Calculated properties

* bare m-HfO2(-111) surface, one impact of a neutral 25 eV H atom, incident along the normal, aimed at a point 0.1 Å from the highest Hf atom, on a line that passes 1.69 Å from O at the top and 0.10 Å from Hf 0.9 Å below the top, slab at 0 K, at the moment of the greatest force on the projectile: r2SCAN+rVV10 on r2SCAN geometries (remark: not checked against measurements; one trajectory, not a mean) potential energy (relative to the slab at rest and the projectile far away) 24.37 eV
* monoclinic P21/c Hf0.5Zr0.5O2 with 6.25% cation-site Ho doping and 1.56% of O sites vacant for charge compensation, stress-free, one quasi-random Hf15Zr15Ho2O63 cell: PBEsol (remark: not checked against measurements; 4f levels left out) calculated band gap (counting any defect levels) 3.7 eV